Calculated properties

Formula  Symmetry  System  Functional  Unit-cell parameter a [Å]  Unit-cell edge length c [Å]  Mass density [g/cm^3]  Mean NN distance [Å]  Distance from calcium to the closest atom in its first coordination shell [Å]  First-shell Ca bond distance (max.) [Å]
CaYB2S6  R-3  at 0.5 GPa  r²SCAN  6.150  20.68  2.522  2.001  2.826  2.826